hydroxylated α-cristobalite SiO2(101) (single silanols, 4.9 OH/nm²), band of the symmetric C-H stretch of CH3 bonded to Si (3 modes per cell) at the reacting site before the step O-SiMe3* + InMe3 → O-InMe2* + SiMe4 (earlier: SiMe3(NMe2) binds at O-H and loses NMe2 as HNMe2), A_cell = 1.6 nm² by r2SCAN+rVV10 => mean length of the bonds involved in the stretch 1.095 Å, Cartesian force constant of the bonded pair projected onto the bond axis 30.0 eV/Å²
fluorinated bixbyite In2O3(111), F areal density 3.4 × 10¹⁴ cm⁻², reaction In* + 3 F* + THF(g) → In vacancy + InF3(THF)(g) at a top In atom (originally bonded to 3 O and 3 F), A = 1.78 nm² per surface cell by HSE06-D3(BJ)//r2SCAN+rVV10 (remark: not checked against measurements) => overall ΔE per removed atom 4.88 eV
amorphous Ga2O3, Ga atom (bonded to 4 O; to 5 O without the defect; 2.08 Å from the defect) at an O vacancy (charge +2; the missing O was bonded to 4 Ga; nearest metals Ga at 2.1 Å, Ga at 2.1 Å, Ga at 2.3 Å, Ga at 2.4 Å and Ga at 3.1 Å) by r²SCAN (remark: not checked against measurements; a learned potential made the glass; without the cell's charged background, about 0.2 eV higher per unit of positive charge; with the core hole its sign may differ) => initial-state Ga 1s core-level binding energy shift relative to the Ga average in the defect-free film 0.51 eV, Ga 1s binding energy shift in the initial-state approximation, relative to the same atom without the defect 0.68 eV
dissociation of adsorbed HCOOH into adsorbed CHOH and O on CH3-precovered Ru(0001) (5.9 CH3 per nm²), lateral cell area: 1.02 nm² by harmonic transition-state theory on rev-vdW-DF2 (remark: this method missed its lab check on clean surfaces' barriers) => log10(k_1/s⁻¹), forward step, T = 200 °C 2.2, log10(k_1/s⁻¹), forward step, T = 300 °C 3.9, log10(k_1/s⁻¹), forward step, T = 400 °C 5.1
amorphous In-Ga oxide (In:Ga = 3:1), O atom (bonded to 4 In; to 3 In and 1 Ga without the defect; 3.07 Å from the defect) at an O vacancy with one H 2.3 Å away (charge -1; as H on metal; the missing O was bonded to 4 In; the metals nearest to the vacant site are Ga at 1.6 Å, In at 2.2 Å, In at 2.3 Å, In at 2.6 Å and In at 3.7 Å) by LAK on r2SCAN geometries (remark: such values missed their lab check; a learned potential made the glass; it may ionize in a larger cell; metals trap two of the electrons, and in HSE06 such forms are almost never as stable as charge +1; the sign means little, as η is near 1) => ¹⁷O quadrupolar coupling constant C_Q 2.82 MHz
bare Cu(111), surface Cu atom (bonded to H and 9 Cu, and to Al of the adsorbate; 0.1 Å above the adsorbate-free surface's top heavy atom) beside the adsorbed product of the step AlHMe2 → AlMe2* + H*, coverage 1.14 per nm² by r2SCAN+rVV10 (remark: the product may have lower forms) => d(Cu–H) 1.72 Å, shortest Cu–Cu bond 2.51 Å, length of the longest copper–copper bond 2.58 Å, surface–adsorbate Cu–Al bond length 2.63 Å
the gas-phase ligand exchange In(C2H5)(CH3)2 + Zn(C2H5)2 → In(C2H5)2(CH3) + Zn(C2H5)(CH3) by r2SCAN-D4 on a saddle from the learned potential OrbMol-v2 (remark: not checked against measurements; DFT didn't confirm this saddle) => E_el(TS) − ΣE_el(isolated reactants) for the singlet path -32.5 kJ/mol
zinc-blende InP (space group F-43m), Hg on In's site, charge -1, atom: In with 4 P at 2.53 to 2.57 Å, 4.2 Å from the defect by HSE06 ΔSCF on r2SCAN geometries (remark: such values missed their lab check, which had only other elements; one k-point can split like atoms by about 0.3 eV) => binding-energy shift of the In 3d photoemission peak from its position in the defect-free material -0.31 eV
ordered Hf0.5Zr0.5O2 (space group Pc, #7), Pt_Hf center, polar orthorhombic phase, Hf and Zr in alternate (001) planes, charge -4, atom: Pt with 3 O at 2.03 to 2.40 Å, 1 Hf at 2.61 Å and 2 Zr at 2.73 to 2.89 Å, part of the defect by r2SCAN ΔSCF (remark: such values missed their lab check, which had only other elements) => Pt 4f XPS chemical shift vs. Pt on the Hf site (q = -2) -2.02 eV, initial-state contribution to the Pt 4f core-level shift relative to substitutional Pt on the Hf site in charge state -2 -1.75 eV, core-hole screening contribution to the Pt 4f binding-energy shift with respect to substitutional Pt_Hf with charge -2 -0.27 eV
N adatom on a freestanding 1T-phase SnSe2 monolayer by HSE (remark: the same atoms are lower as another defect; such sites, shapes and spins missed their lab check) => d_min(N–Se) in charge state -1 1.72 Å, elevation of the nitrogen atom above the sheet's outer plane of atoms with charge -1 0.33 Å, Bader charge on N (q = -1) -1.16 e
thermal ALD process for TiN with TiI4 as the first precursor and NH3 as the second reactant on N- and Ti-co-terminated TiN(100), doses: 10 Pa for 2 s then 100 Pa for 10 s, with 5 s purges by a mean-field microkinetic model on optB88-vdW//rev-vdW-DF2 (worse than guessing on published processes) (remark: this model missed its lab check; the model lacks some of a nitride's states, so a lack of growth may be false; no growth of TiN; that may be false, as this functional puts deposition too far uphill) => net per-cycle N growth at 100 °C 0.00 atoms/nm², net per-cycle Ti growth at 100 °C 0.00 atoms/nm², net per-cycle N growth at 200 °C 0.00 atoms/nm², net per-cycle Ti growth at 200 °C 0.00 atoms/nm², net per-cycle N growth at 300 °C 0.00 atoms/nm², net per-cycle Ti growth at 300 °C 0.00 atoms/nm²
reaction SiClOCH3* → SiOCH3* + Cl* on Si-terminated ZrSi2(021) (axes c < a < b) by harmonic transition-state theory on optB88-vdW//rev-vdW-DF2 (remark: the same calculation in rev-vdW-DF2 missed its lab check on barriers) => log10(k_1/s⁻¹), forward step, T = 200 °C 7.6, log10(k_1/s⁻¹), forward step, T = 300 °C 8.4, log10(k_1/s⁻¹), forward step, T = 400 °C 9.0, log10 of the reverse reaction rate per site in s⁻¹ at unit coverages and 300 °C 3.0
O vacancy with extra H and F, near the a-SiO2/a-InGaZnO4 interface, 2.2 Å from interface 1 on the amorphous InGaZnO4 side by HSE (remark: one site in one model; shallow levels aren't counted) => only stable charge state within the gap of amorphous InGaZnO4 2 e
single Co adatom on Pt-substituted Ta(110) (Pt in 1/4 of the top layer) by transition-state theory on r2SCAN+rVV10 (remark: not checked against measurements; the added element's arrangement is assumed; the prefactor is assumed, and may be tenfold off) => rate constant k_ex(25 °C) per path for exchange with a surface atom 0.00010 s⁻¹, rate constant k_ex(100 °C) per path for exchange with a surface atom 0.23 s⁻¹, rate constant k_ex(250 °C) per path for exchange with a surface atom 1600 s⁻¹, rate constant k_ex(400 °C) per path for exchange with a surface atom 210000 s⁻¹
the reaction CH3CH(CH3)OH* → CH3CH(CH3)O* + H* on Ir(111) precovered with 2.9 PF3 per nm², 1.03 nm² cell by RPBE//rev-vdW-DF2 => E_a from the adsorbed reactant 0.94 eV, transition-state destabilisation relative to the clean surface, both energies referenced to the gas (positive = less stable) 0.09 eV
(010)-oriented NiSi (Pnma axes, b shortest) with 0.9 oxygen atoms per square nanometer adsorbed on its previously bare surface, reaction H2O(g) → O(surface) + H2(g), A = 1.13 nm² per surface cell by rev-vdW-DF2//r2SCAN+rVV10 (remark: not checked against measurements; a rebuilt layer, which a real surface needn't reach; the starting surface has a lower form) => mean differential reaction energy over the range from zero to this coverage -1.11 eV